hexagonal ordered Sn0.5Si0.5C in P6_3mc, #186 / r2SCAN meta-GGA / elastic stiffness c13: 62.10 GPa / elastic stiffness c33: 433.5 GPa / elastic stiffness c44: 98.85 GPa